K3ZnF6 (#87), neutral Li at an interstitial site, 30 atoms/cell by DFT (PBEsol) => density of states within about 0.4 eV of the Fermi level 0.565 states/eV per atom
Ba2PtPdGa6 (#166) by DFT (PBEsol) => density of states within about 0.4 eV of the Fermi level 0.295 states/eV per atom
TiHf6Zr2 (#38) by HSE06 hybrid DFT => density of states within about 0.4 eV of the Fermi level 0.651 states/eV per atom, energy of mixing from TiZr8 and TiHf8 in the P6/mmm structure -14.09 meV/atom
ZrFe10Si2 (C2/m), neutral Si vacancy, 26-atom cell by DFT (PBEsol) (remark: doubtful: it relaxed to a cell whose proportions differ from the given one's by over 8%) => density of states within about 0.4 eV of the Fermi level 0.972 states/eV per atom, spin polarisation near the Fermi level -7.95 %, net spin moment of the cell 36.74 μB, largest spin moment on one atom 2.201 μB
Ca2Pt3Cu (#166), neutral antisite Pt on the Ca sublattice, 24 atoms/cell by r2SCAN meta-GGA => density of states within about 0.4 eV of the Fermi level 0.418 states/eV per atom
Pd5AuIn2 (#139), neutral Pd vacancy (next to 4 In and 8 Pd), 32 atoms/cell by r2SCAN meta-GGA (remark: doubtful) => density of states within about 0.4 eV of the Fermi level 0.420 states/eV per atom
CoGa4Al (I4/mcm), Pb substituting for Al, 1 in 4 by DFT (PBEsol) => density of states within about 0.4 eV of the Fermi level 0.366 states/eV per atom
PuPt (#63), neutral Pu vacancy, 24 atoms/cell by DFT (PBEsol) => density of states within about 0.4 eV of the Fermi level 3.107 states/eV per atom, spin polarisation near the Fermi level 86.25 %, net spin moment of the cell 58.21 μB, largest spin moment on one atom 4.789 μB
A15 niobium stannide (#223), Mo-on-Sn substitution, 1 in every 8 substituted by DFT (PBEsol) => density of states within about 0.4 eV of the Fermi level 1.012 states/eV per atom
Nb2Mo2S3Se5 (#156), Sb-on-Se substitution (site 2 of 5), 1 in every 15 substituted by GFN1-xTB (tight binding) => density of states within about 0.4 eV of the Fermi level 0.743 states/eV per atom
AgCu2SbSe4 (I-42m), Sn substituting for Sb, 1 in 4 by BEEF-vdW => density of states within about 0.4 eV of the Fermi level 0.365 states/eV per atom
hexagonal vanadium diboride, W-on-vanadium substitution, 25% W doping by DFT (PBEsol) => density of states within about 0.4 eV of the Fermi level 0.416 states/eV per atom
Co5Pd3 (#139) by optB86b-vdW => density of states within about 0.4 eV of the Fermi level 1.146 states/eV per atom, spin polarisation near the Fermi level -69.53 %, largest spin moment on one atom 1.788 μB
Ir2MgAl (#123) by OFR2 => density of states within about 0.4 eV of the Fermi level 0.363 states/eV per atom
Zr8C4O3 (#12), Ge-on-C substitution (site 3 of 3), 1 in every 8 substituted by DFT (PBEsol) => density of states within about 0.4 eV of the Fermi level 0.359 states/eV per atom
discandium carbide (#164), Au-on-Sc substitution, 1 in every 18 substituted by v2-sregTM => density of states within about 0.4 eV of the Fermi level 0.708 states/eV per atom